Simulation summary

## C15 TaCr₂, bismuth substitutional on chromium, 1/16 substitution
r2SCAN+rVV10 results
density of states within about 0.4 eV of the Fermi energy: 0.853 states/eV per atom

## SrLaCo [Cmcm]
PET-OMat-S (machine-learned potential) results
mean atomic volume: 34 A^3/atom